At the ωB97X-D3(BJ) level, the SiCl2(CH2CH3)2 + Zn(C2H5)2 → SiCl(CH2CH3)3 + Zn(C2H5)Cl ligand-exchange transition state in the gas phase (singlet path) shows a distance between the Zn and Cl atoms of the bond being made of 2.63 Å and a Mayer bond order (MBO) of the Zn–Cl bond being formed of 0.25. According to ωB97X-D3(BJ), the product complex (PC) for the ligand exchange VCl4(g) + Zn(C2H5)2(g) → V(C2H5)Cl3(g) + Zn(C2H5)Cl(g) (doublet) has a Zn–Cl distance (bond formed in the reaction) of 2.35 Å and a Zn-Cl Mayer bond order (bond formed by the reaction) of 0.49.